First-principles data

## TS for the gas-phase reaction of SiCl(CH3)3 with SiH(OSiH3)3 to give SiH(CH3)3 and SiCl(OSiH3)3, singlet path; second reactant: a molecular model of a hydride; surface modeled: silica
ωB97X-D3(BJ) results
length of the developing silicon–chlorine bond: 2.71 Å
Si–Cl Mayer bond order (forming bond): 0.33

## SiHI/NiSi(111) with mixed Ni/Si termination
RPBE//rev-vdW-DF2 results
remark: the same calculation in rev-vdW-DF2 missed its lab check
ΔE_form with SiH4, HI and H2 gases as the energy reference: -1.15 eV

## gaseous Nb(NH2), name: amidoniobium
ωB97M-V without VV10//ωB97X-D3(BJ) results
remark: not checked against measurements
mean static electronic polarizability ⟨α⟩: 15.0 Å^3

## gaseous MnCpF⁺, quintet, cation of: (cyclopentadienyl)fluoromanganese
ωB97X-D3(BJ) results
Hirshfeld charge on Mn: 0.71 e
Hirshfeld partial charge on the cyclopentadienyl (Cp) ligand: 0.54 e
Hirshfeld charge on F: -0.25 e
Mn Hirshfeld spin population: 4.15
total Hirshfeld spin population of the C5H5 fragment: -0.30
F Hirshfeld spin population: 0.15

## *NH3 → *NH2 + *H on NH*-precovered Ru(0001), 9.8 NH* nm⁻², supercell area of 1.02 nm²
r²SCAN+rVV10//rev-vdW-DF2 results
remark: not checked against measurements; the layer rearranges into a higher form than its reference, and a lower one may exist
reaction energy at infinite separation of the adsorbed species: 0.35 eV

## gas-phase reaction cyclo[C(CH2CH3)(SiH3)CHCHCHCH] → EtCp + SiH3
RPBE//PBE0-D3(BJ) results
remark: not checked against measurements
molar reaction enthalpy at 298 K: 220.5 kJ mol⁻¹

## hydroxylated MgO(111) surface with 13.1 bridging OH groups per nm², surface Mg atom (bonded to 5 O, and to O of the adsorbate; 1.1 Å below the adsorbate-free surface's top heavy atom; one of 3 alike) beside reacted atomic O (turned into HO2 (with OH from the slab, on Mg)), adsorption density 1.09 nm⁻²
r²SCAN ΔSCF on r²SCAN+rVV10 geometries results
remark: its calibration, in a metal, may not carry over; other products may be lower
EB(Mg 2p3/2) (adsorbate-free surface E_vac = 0, calibrated to one experimental line): 51.60 eV

## CH2CCH2 adsorbed on Si-terminated IrSi(011) (axes b < a < c)
rev-vdW-DF2 results
remark: this method missed its lab check
adsorbate binding energy (negative = attractive): -1.90 eV
ΔE_form (ref. CH4(g) and H2(g)): 2.81 eV

## zinc-blende InAs (space group F-43m), vanadium (V, which isn't a vacancy) on In's site
DD-RSH-CAM results
remark: this method missed its lab check
sole stable charge state: 0.00 e

## a-InGaZnO (In:Ga:Zn = 2:1:2), O atom (of those within 4 Å) whose 1s level changes most at an O vacancy (charge +2)
LAK ΔSCF on r²SCAN geometries results
remark: not checked against measurements; a learned potential made the glass; some sites include a lasting rearrangement of the glass
1σ width of the O 1s core-level shift (CLS) distribution for 16 sites: 0.52 eV

## vapor-phase elimination of atomic Cl from TaCl(OH) to give Ta(OH)
PBE0-D3(BJ)//ωB97X-D3(BJ) results
remark: not checked against measurements; a ground state's spin is unsure
dissociation energy at 0 K: 5.33 eV

## an O vacancy with added N near the interface of amorphous SiO2 on amorphous InGaZnO4, 1.3 Å into the amorphous InGaZnO4 from interface 1
HSE06 results
remark: one site in one model; a metastable level; this method missed its lab check
E(+1/0) − EV, with EV of amorphous InGaZnO4: 1.27 eV

## the reaction O2* → 2 O* on Rh(111) precovered with 1.9 (Cp) per nm², 1.57 nm² cell
rev-vdW-DF2 results
O–O separation in the transition state of the bond undergoing scission: 1.66 Å
ν‡ (magnitude of the imaginary frequency, fixed slab): 395 1/cm
net atomic Bader charges summed over the adsorbate in the transition state: -0.99 e
E_ZPE(TS) − E_ZPE(IS): -0.03 eV

## ZrSi2 (space group Cmcm), interstitial H, another low site, H next to 1 Si and 2 Zr, 1.47 Å from the nearest ideal Si site
r2SCAN results
remark: not checked against measurements
ΔE without ZPE vs. the lowest-energy r2SCAN site (H next to 2 Si and 2 Zr): 0.02 eV

## gas-phase dissociation GaCl3(NCMe)⁺ → GaCl2(NCMe) + Cl⁺, NCMe: acetonitrile
ωB97M-V//ωB97X-D3(BJ) results
remark: not checked against measurements
0 K dissociation energy: 7.52 eV

## polar orthorhombic (Pca21) ZrO2 with Gd on 6.25% of the cation sites and compensating vacancies on 1.56% of the O sites, (111) film at -1% biaxial strain, one quasi-random Zr30Gd2O63 cell
PBEsol results
remark: not checked against measurements
direction-averaged clamped-strain static permittivity: 27.7
ε⊥ (static, normal to the film plane, fixed strain): 26.9
ε∞ (mean): 5.43
static relative permittivity εr along the long axis a at constant strain: 22.0
εb at fixed strain (static): 28.3
clamped static relative permittivity along the polar axis c: 32.7

## polar orthorhombic (Pca21) HfO2 with Mg on 3.12% of the cation sites and compensating vacancies on 1.56% of the O sites, +3% biaxially strained (111) film, disorder represented by a single Hf31MgO63 SQS, concerted polarization flip along the tetragonal pathway
PBEsol results
remark: not checked against measurements; the tetragonal structure is no minimum here, so the path may pass by others
ferroelectric switching barrier: 31.4 meV per formula unit
relative energy of the reversed state (initial state = 0, dopants not redistributed): 3.3 meV per formula unit
spontaneous polarization Ps (half the switched charge along c): 40.8 μC/cm2

## diamond cubic Si (space group Fd-3m), As on Si's site next to interstitial F, charge +1, spin 1/2, about Cs symmetry, nucleus: Si with 4 Si at 2.35 to 2.36 Å, 4.4 Å from the atom with the most spin
PBEsol on HSE06 geometries results
remark: this charge is never the stable one; probably depends on the cell's size; the isotropic part lacks core polarization
²⁹Si isotropic hyperfine coupling constant: -28.6 MHz
anisotropic ²⁹Si hyperfine constant b (A∥ = a + 2b): -0.10 MHz

## H2S on p(2×1)-O/Mo(110), 0.5 ML O in threefold hollows, molecular adsorption, coverage 0.89 nm⁻²
vdW-DF2 results
remark: at best metastable, as a reacted form is lower in r2SCAN+rVV10
shortest S(adsorbate)-Mo(surface) bond length: 2.84 Å

## a-Si3N4 with 4.3 NH2/nm² and 4.3 NH/nm², reaction N-H* + MoCl5 → N-MoCl4* + HCl at a full inhibitor layer of CF3C2H4SH (bound by CF3C2H4SH + NH2* → C3H4SF3* + NH3; 3.4 per nm²), less one molecule per cell,, 1.16 nm² supercell, gas pressure 10 Pa
transition-state theory on rev-vdW-DF2//r²SCAN+rVV10 results
remark: not checked against measurements; from a constrained structure, not a true saddle; its edge-sharing tetrahedra may be unusually reactive; one patch of a glass that a learned potential made; the reference layer relaxed to a lower form; the slab has a lower form; with estimated vibrations
base-10 logarithm of the per-site net rate in s⁻¹ at 250 °C, assuming no competing reactions: -2.2
base-10 logarithm of the per-site net rate in s⁻¹ at 400 °C, assuming no competing reactions: -2.2
base-10 logarithm of the per-site net rate in s⁻¹ at 550 °C, assuming no competing reactions: -2.1

## the gas-phase reaction Zr(SiH3)(OMe)3 → Zr(SiH3)(OMe)2 + OMe
r²SCAN-D4//PBE0-D3(BJ) results
remark: not checked against measurements
bond-breaking enthalpy at 298 K: 476.2 kJ mol⁻¹

## gas-phase reaction TiCpEt3 → TiCpEt2 + Et
PBE0-D3(BJ) results
bond-breaking enthalpy at 298 K: 196.9 kJ mol⁻¹
entropy of reaction, ΔS_rxn (T = 298 K, P = 1 bar): 185 J/(mol K)

## α-cristobalite SiO2(101) with 4.9 single silanols per nm², band of the rock of CH3 bonded to Si (mixed with the antisymmetric Si-C stretch of CH3 bonded to Si; the 4th highest in wavenumber of 4 such; one mode per cell) at the reacting site after the step O-H* + SiMe3Cl → O-SiMe2Cl* + CH4, 1.6 nm² cell
PBEsol results
remark: such values missed their lab check in r2SCAN+rVV10; the product may have lower forms
harm. freq.: 675 1/cm

## initially adsorbate-free β-Ga2O3(010) surface in a rearranged configuration, at an adsorbed HF loading of 10.2/nm², reaction HF(g) → HF(surface, split or whole), 1.37 nm² supercell
HSE06//r²SCAN+rVV10 results
remark: not checked against measurements; a rebuilt layer, which a real surface needn't reach
average reaction energy from zero to this coverage: -1.45 eV
mean ΔE_rxn from 7.3 nm⁻² up to this coverage: -1.18 eV